DFT results

According to HSE06, the vacancy–Ga complex (Vac_O–Ga_Zn) in wurtzite zinc oxide in P63mc (total magnetization (μB): 1 for q = +2, 0 for q = +1) (remark: one charge is never the lowest (negative U); the pair isn't bound at some charges; such values missed their lab check) has a relaxation energy in charge state +2, from the equilibrium geometry of charge state +1 of 1.09 eV, a S (q = +2, from the q = +1 geometry) of 65, an effective vibrational quantum ħΩ at charge +2 along the generalized coordinate Q between charge states +2 and +1 of 14 meV, a relaxation energy in charge state +1, from the equilibrium geometry of charge state +2 of 1.12 eV, a S (q = +1, from the q = +2 geometry) of 53 and an effective vibrational quantum ħΩ at charge +1 along the generalized coordinate Q between charge states +2 and +1 of 18 meV.
At the r2SCAN+rVV10 level, a neutral N atom on Si's site in H-terminated Si(001)-(2×1) under +3.0% in-plane strain (in-plane supercell area 2.51 nm²) (remark: includes a rearrangement of the surface; the dopant has lost some of that site's bonds) shows a ⟨d(N–host)⟩ for N in atomic layer 2 of 1.80 angstrom, a d̄(N–host), third layer, inter-row site of 1.85 angstrom and an average bond length between a N atom in the sixth atomic layer and its host neighbors of 1.85 angstrom.
According to optB88-vdW//rev-vdW-DF2, the reaction Al(CH3)3* → Al(CH3)2* + CH3* on Al-terminated γ-TiAl(110) precovered with 8.8 Cl per nm² (slab cell with a surface area of 1.37 nm²) (remark: this method puts whole depositions too far uphill; the surface itself rearranges; the layer rearranges into a lower form than its reference; an adsorbed state may be short-lived; the layer has a lower arrangement that the search missed; the search may have missed a lower arrangement of the layer; may include a further rebuilding of the surface; the layer is metastable) has a ΔE of reaction with adsorbates at infinite separation of -0.60 eV.
According to r²SCAN, a P vacancy defect (Vac_P) in zincblende gallium phosphide in F-43m (total magnetization (μB): 0 for q = +1, 1 for q = 0) (remark: one charge is never the lowest (negative U); one vibration describes it poorly; the carrier changes its orbital on the way; such barriers missed their lab check, and real ones can be far lower) has an electron capture barrier from Marcus theory (initial charge state +1) of 0.12 eV, an E_b,p (classical, CC diagram, q = 0 before capture) of 0.73 eV and a Marcus barrier for hole capture in charge state 0 of 0.20 eV.
According to ωB97M-V//ωB97X-D3(BJ), the gas-phase ion-pair formation e⁻ + ScCp2(SH) → ScCp(SH)⁺ + Cp⁻ + e⁻ (remark: not checked against measurements) has a thermochemical reaction threshold ΔE(0 K) of 8.50 eV.
According to r2SCAN+rVV10, zinc blende Al0.75Sc0.25N with Zn on 8.33% of the cation sites and Hf on 8.33% of the cation sites (stress-free, one quasi-random Al28Sc12Hf4Zn4N48 cell) has an effective coordination number (ECN) of Hf of 3.9, a mean bond distance of Hf to its bonded neighbours of 2.039 angstrom, an effective coordination number (ECN) of N of 3.8 and a mean bond distance of N to its bonded neighbours of 1.958 angstrom.
According to PBE0-D3(BJ) on r2SCAN+rVV10 geometries, the reaction Si-O + NH3 → Si-NH2 + H-O of one molecule with one Si-O bond in low-density a-SiO2 (minimum encountered when sampling such bonds) (remark: the same calculation in r2SCAN+rVV10 missed its lab check on reaction energies; the glass is a bond-switching model) has a reaction energy relative to the gas-phase molecule and the pristine glass (negative = exothermic) of -0.17 eV.
At the r2SCAN+rVV10 level, the reaction Zr-O + NH3 → Zr-NH2 + H-O of one molecule with one Zr-O bond in glassy Zr2Al2O7 (reaction product at a typical 2.17 Å bond, attacked Zr 7-fold coordinated by O, leaving O bound to 1 Al and 2 Zr at 97° and 107° to the bond) (remark: a learned potential made the glass; other bonds change too; the attacked bond doesn't fully break) shows an interatomic distance from the attacked Zr center to the leaving-group O of 2.38 angstrom, a Zr–N_mol distance at the attacked Zr of 2.61 angstrom, a distance between the N of the molecule and the transferred H of 3.66 angstrom and a separation between the departing oxygen and the hydrogen being transferred of 0.98 angstrom.
According to harmonic transition-state theory on optB88-vdW//rev-vdW-DF2, the reaction Al(CH3CH(CH2)CH3)3* → Al(CH3CH(CH2)CH3)2* + CH3CH(CH2)CH3* on Al-terminated RuAl(100) precovered with 1.9 tmm per nm² (1.61 nm² cell, tmm: trimethylenemethane) (remark: the same calculation in rev-vdW-DF2 missed its lab check on clean surfaces' barriers; any barrier to entering the layer is left out; may be too fast, as any rise to the separated fragments isn't counted) has a log10 of the reactive sticking coefficient at 300 °C, neglecting site blocking by the layer of -3.5.
According to r2SCAN+rVV10//rev-vdW-DF2, adsorbed AlH(CH3)Cl on θ-CuAl2(101) with mixed Al/Cu termination (remark: the same calculation in rev-vdW-DF2 missed its lab check) has an adsorption energy E_ads (negative = bound) of -1.64 eV and a ΔE_f [Al(s), CH4(g), HCl(g), H2(g) reference] of -1.59 eV.
At the r2SCAN+rVV10 level, the etch step *AlF + HF(g) → *AlF-F + H (on 1 O), where F is shared with Al (HF splitting its H-F bond; once the site has reacted with 1 HF) on bare (1-102) surface of α-Al2O3 (A_cell = 1.22 nm²) shows a slab HOMO energy vs. vacuum before the reaction step of -6.79 eV, a slab conduction band minimum (CBM) including surface states, relative to vacuum, before reaction of -2.07 eV, a top of the slab's occupied states relative to vacuum at the end of the step, with any evolved gas removed of -6.67 eV and an E_LUMO − E_vac of the slab (after the step, any gaseous product desorbed) of -2.00 eV.
At the r2SCAN+rVV10 level, a Sn atom (in Cl2Sn; bonded to 2 Cl, and to Co of the surface) of reacted SnCl4 (split into Cl2Sn (on Co and Si) and 2 × Cl (on Co and Si)) on adsorbate-free (111) surface of CoSi2 with Si/Co/Si as its top three atomic layers (adsorbate coverage of 0.91 per nm²) (remark: other products may be lower) shows a shortest Sn–Cl bond length of 2.76 angstrom, a longest Sn–Cl bond of 2.77 angstrom, a Sn–Co(surf) bond length of 2.61 angstrom and a perpendicular height above the outermost heavy atom of the adsorbate-free substrate of 2.1 angstrom.